First-principles data

We ran r2SCAN, fully quasi-harmonic on antifluorite dicalcium silicide and found that its αV/3 at 300 K (r2SCAN, full QHA) is 14.2 ×10⁻⁶ K⁻¹.

When potassium hexaboride (space group Pm-3m, no. 221) is calculated with r2SCAN, fully quasi-harmonic, the αV/3 at 300 K (r2SCAN, full QHA) is 4.9 ×10⁻⁶ K⁻¹.